Computed values

compound & space group & functional & electronic density of states near the Fermi level (within about 0.4 eV) [states/eV per atom] \\
\hline
Ta3Ti2VC6 & P-1 & r2SCAN+rVV10+SOC & 0.344 \\